Task: estimate the r2SCAN+rVV10 result for triclinic C10H18Cu2N4O10 (P-1).
Answer: formation energy -0.63 eV per atom

Task: estimate the r2SCAN result for trigonal Np1 O6 Pb1 Pt1 (P-31c).
Answer: mean Bader basin volume (Pb) 22.1 Å³, mean Bader basin volume (Pt) 12.7 Å³, mean Bader basin volume (Np) 14.3 Å³ and mean Bader basin volume (O) 14.5 Å³

Q: What does r2SCAN give for rhombohedral Co1 Ni1 Si4 (R-3m)?
A: The absorption of a small sphere in water (400 to 700 nm) is 10 μm²/μm³ and the absorption of a small sphere in water (700 to 1350 nm) is 13 μm²/μm³.

Q: What does r2SCAN give for tetragonal Pd2 Rh1 Sc3 (P4/mmm)?
A: The permittivity at 633 nm (ε1) is -4.2 and the permittivity at 633 nm (ε2) is 8.0.

Q: What does r2SCAN+U give for monoclinic Mn1 O4 Sb1 (Cm)?
A: The volume is 12.3 Å³ per atom.

Q: What does r2SCAN give for ZrGaAl (P-6m2)?
A: The nearest neighbours (Ga–Al) is 2.40 Å and the nearest neighbours (Zr–Ga) is 3.00 Å.

Task: estimate the r2SCAN result for orthorhombic Ba5 Sr1 (Cmmm).
Answer: states at the Fermi level per eV per atom of its element (Ba 5d) 0.86 and states at the Fermi level per eV per atom of its element (Sr 4d) 0.59

Q: What does r2SCAN give for tetragonal Ag2 Au9 In1 (P4/mmm)?
A: The volume is 17.8 Å³ per atom.

Q: What does r2SCAN give for tetragonal Fe1 Ga2 Rh1 (P4/mmm) (remark: With all its spins parallel, the crystal lies 61 meV per spin above this order in r2SCAN, which is far less than in the model. So its spins don't follow the model, and none of these values can be relied on)?
A: The Curie Weiss temperature is -898 K, the magnon bandwidth is 259 meV, the fastest magnon speed is 130 km/s and the slowest magnon speed is 49 km/s.

Q: What does r2SCAN+U give for monoclinic B1 Ca1 O5 W1 (C2/c)?
A: The electron mass (at 4° from c) is 0.99 m_e, the electron mass (at 4° from the normal to the bc plane) is 2.5 m_e and the electron mass (along b) is 5.5 m_e.

Task: estimate the r2SCAN+rVV10 shifted to the HSE06 gap result for trigonal Cl6 Pb1 Tl1 Y1 (P-31c).
Answer: refractive index at long wavelengths 1.86, electronic permittivity 3.47, refractive index at 589 nm 1.91, birefringence at long wavelengths 0.051, birefringence at 589 nm 0.056 and Abbe number 25

Task: estimate the r2SCAN result for CeNi2Al3 (P6/mmm).
Answer: field gradient Vzz (Ni) -0.49 ×10²¹ V/m², field gradient's asymmetry (Ni) 0.06, quadrupole coupling size (Ni) 1.93 MHz, highest NQR line (Ni) 0.965 MHz, field gradient Vzz (Al) -1.54 ×10²¹ V/m² and field gradient's asymmetry (Al) 0.22

Task: estimate the r2SCAN+rVV10 result for cubic Br13 Cu4 Rb3 Tm2 (Pn-3).
Answer: shear modulus 8.6 GPa, Young's modulus 23.4 GPa, Poisson ratio 0.35, density 4.85 g/cm³, hydrostatic bulk modulus 26.4 GPa and universal anisotropy index 0.84

Task: estimate the r2SCAN+U result for monoclinic F6 Tl2 V1 (C2/m).
Answer: volume 15.9 Å³ per atom

Task: estimate the r2SCAN result for KTl(CN)4 (I41/a).
Answer: electron effective mass 3.80 electron masses

Q: What does r2SCAN give for rhombohedral Ir3 Sc2 Si1 (R-3m)?
A: The computed band gap with spin-orbit coupling is 0.00 eV.